compound & case & method & remark & adsorption energy (negative if bound) [eV] \\
\hline
AlMe3 adsorbed on Ge(100)-(2×1), with one SH and one H on each dimer, and every SH on the same side of the row & coverage 0.78 per nm², intact & r2SCAN+rVV10 & not checked against measurements; counts from the monomer, though the vapour can be largely dimers; at best metastable, as a reacted form is lower in r2SCAN+rVV10 & -0.79 \\